First-principles data

| Formula | Symmetry | System | Theory | Remark | Result |
|---|---|---|---|---|---|
| bare Cu$_2$O(111) surface | - | C atom (bonded to H and 2 C; one of 5 alike) of intact adsorbed aniline, coverage 0.81 per nm² | PBEsol ΔSCF on r2SCAN+rVV10 geometries | not checked against measurements; another termination may be more stable; the surface is metastable, as it has a lower form; includes a rearrangement of the slab; less sure, as electrons probably drifted into a level that the hole pulls down | C 1s core-level shift (CLS) vs. C bonded to H and 2 C in gas-phase aniline, averaged over 5 such atoms -0.08 eV |
| intermetallic IrAl | Pm$\bar{3}$m, No. 221 | vacancy-mediated migration of germanium, on Al's site, paired with a vacancy of Al | optB86b-vdW on r2SCAN geometries | not checked against measurements | impurity–vacancy binding energy (positive if attractive) 0.37 eV |
| a-HfO$_2$/a-In$_3$GaZn$_2$O$_8$ stack | - | O atom (bonded to 1 O at 1.47 Å and 2 Hf at 2.16 to 2.20 Å; bonded to the added O; 0.1 Å into the amorphous HfO2 from the interface) at interstitial O (charge 0; 0.4 Å into the amorphous In3GaZn2O8 from the interface) in a stack | PBEsol ΔSCF on HSE06 geometries | atoms' shifts narrowly missed their lab check; one small model of the interface | O 1s BE shift vs. the same atom without the defect 2.16 eV; O 1s chemical shift due to initial-state effects, relative to the same atom in the defect-free system 2.05 eV; final-state component of the O 1s CLS vs. the same atom in the defect-free cell 0.11 eV |
| cadmium telluride | F$\bar{4}$3m, No. 216 | Na_Cd substitutional defect at a 30° Shockley partial with Te core, Burgers vector 1/6⟨112⟩, line along ⟨110⟩, glide plane (111), lowest core structure found, one defect per 18.5 Å of line | HSE06 on r2SCAN geometries | not checked against measurements; includes the potential of a charged line, which depends on the cell | core-site defect level (+1/-1) above bulk E$_v$ 1.15 eV |
| monoclinic gallium oxide | - | pair made of oxygen-site carbon and hydrogen at an interstitial site ($\mathrm{C_{O}}$–$\mathrm{H_{i}}$), on the O site with 3 Ga neighbours at a mean 1.91 Å, net spin 1 μB at charge 0 and 0 μB at charge -1 | DD-r2SCAN | one charge is never the lowest (negative U); such values missed their lab check | vertical luminescence energy for conduction-band electron capture, initial defect charge 0 1.04 eV; vertical photoionization energy for electron emission from charge state -1 3.46 eV |
| alpha-quartz germanium dioxide | P3$_1$21, No. 152 | pair made of germanium-site silicon and germanium-site silicon ($\mathrm{Si_{Ge}}$–$\mathrm{Si_{Ge}}$), charge 0, C1 symmetry, local vibrational mode: the 3rd highest of 16 | r²SCAN | its lab check passed, but had no case like this; may lie within the host's longitudinal optical band | wave number within the harmonic approximation 1032 1/cm; harmonic vibrational frequency ω after ²⁸Si-to-³⁰Si isotopic substitution of the defect's two Si atoms 1024 1/cm |
| purple plague | Fm$\bar{3}$m, No. 225 | phosphorus trapped by the gold vacancy, P next to 8 Al, including the vacancy's formation, P taken from P2 gas, removed Au referred to the pure element | r2SCAN+rVV10 on rescaled r2SCAN geometries | not checked against measurements | solution energy E$_{sol}$ excluding zero-point energy -0.25 eV; solution energy with zero-point vibrational energy (ZPVE) evaluated at the r2SCAN level -0.24 eV |
| hydrolysis of the Si–F bond in Si(SiH$_3$)$_3$–F (a cluster model of halogen-etched silicon) in aqueous solution | - | 2 further explicit waters, in pure water, associative path | LC-ωPBE-D3(BJ)/SMD//B3LYP-D4 | this method missed its lab check | relative Gibbs energy of the pre-reactive complex (25 °C, separated reactants as zero) 20.6 kJ mol⁻¹; ΔG$_{TS1}$ relative to the sum of the isolated reactants (Si–O bond making, T = 25 °C) 77.2 kJ mol⁻¹; G(first intermediate, adduct) − G(separated reactants) at 25 °C 71.2 kJ mol⁻¹; second-intermediate free energy referenced to the free reactants (adduct, 25 °C) 82.5 kJ mol⁻¹; ΔG of TS3 vs. separated reactants (Si-F bond breaking, 2 H transfers, 25 °C) 83.2 kJ mol⁻¹; relative Gibbs energy of the post-reaction complex (25 °C, separated reactants as zero) 28.8 kJ mol⁻¹ |
| interfacial F in the Al(111)/Ti-TiN(111) coincidence interface (Ti-terminated TiN) | - | one solute atom per 0.90 nm², matched at 13:12 surface cells, rotated by 16.1°, TiN strained by -1.7% and -1.7% | r²SCAN | not checked against measurements; an idealized interface, with no sites tried inside the TiN; the conductor would break within itself first; the fracture surfaces are metastable | free-surface segregation energy from its most stable form, off the lattice sites beside an empty Al site, in bulk Al (negative if bound) (solute on the Al fracture surface) -1.97 eV |
| substrate-free ZrO$_2$ film 6 cation layers thick, cut parallel to the ($\bar{1}$11) plane of the monoclinic P21/c crystal | - | with 2 H2O taken up on each face, doped with 1 Sr for Zr and 1 O vacancy per 44 Å² cell, dopants in the middle layers | r2SCAN+rVV10 | not checked against measurements; sensitive to the arrangement of H | absolute difference in vacuum-level step between the doped and undoped films 0.05 eV |
| OH adsorbed on bare monoclinic WO3(001) | - | coverage 0.92 per nm², intact | RPBE-D3//r2SCAN+rVV10 | not checked against measurements | ΔE$_{ads}$ (negative means binding) -0.68 eV |
| cubic diamond (carbon) | - | substitutional zirconium ($\mathrm{Zr_{C}}$), charge -1, spin 1/2, about D2d symmetry | r2SCAN on HSE06 geometries | - | total net spin on carbon atoms 0.58 electrons; total net spin on zirconium atoms 0.42 electrons |
| β-Si$_3$N$_4$(0001) surface with 6.0 OH and 6.0 NH groups per nm² | - | C atom (in C12H33HfN4; bonded to 3 H and N; C-N 1.45 Å; one of 3 alike) of reacted Hf(NEtMe)4 (turned into C12H33HfN4 (with H from the slab, on O)), coverage 0.67 per nm² | HSE06 ΔSCF on r2SCAN+rVV10 geometries | its lab check passed, but had no case like this; the surface is metastable, as it has a lower form; other products may be lower | binding energy E$_b$ of the carbon 1s level with respect to the vacuum level of the surface without adsorbates (calibrated to one measured line) 290.92 eV |
| bare tetragonal SrTiO3(001), TiO2-ended | - | ordered monolayer of the sulfonic acid C4H10O3S (R-SO3H → RSO3* + H*, R = butyl, H* on a surface anion), 3.3 molecules per nm², 1 per cell | BEEF-vdW on rev-vdW-DF2 geometries | not checked against measurements | reaction energy per molecule relative to the uncoated surface and gas-phase molecules (negative = favorable) -2.59 eV |
| an O vacancy near the interface of HfO2 on Si(001) | - | 2.7 Å into the amorphous HfO2 from interface 1, the upper (001) face of Si against HfO2, total charge +1, reaction: H in the O vacancy → the vacancy + H on a nearby anion | r²SCAN | one path at one site in one model; not checked against measurements | E$_a$,fwd 2.71 eV; energy of the transition state relative to the final state 0.79 eV; ΔE = E$_{final}$ − E$_{initial}$ 1.91 eV |
| amorphous HfO$_2$ with 6.7 OH groups/nm² | - | Cl atom (bonded to Ge, and to Hf of the surface) of intact adsorbed GeCl4, coverage 0.84 per nm² | r2SCAN ΔSCF on r2SCAN+rVV10 geometries | not checked against measurements; one small patch, and a learned potential made the glass; at best metastable, as a reacted form is lower | E$_B$(Cl 2p3/2) − E$_B$(Cl 2p3/2, Cl bonded to Ge in GeCl$_4$ gas) -3.43 eV; ΔBE_initial(Cl 2p3/2) vs. Cl bonded to Ge in GeCl$_4$(g) -2.07 eV; core-hole screening part of the Cl 2p3/2 CLS relative to Cl bonded to Ge in an isolated GeCl$_4$ molecule -1.36 eV |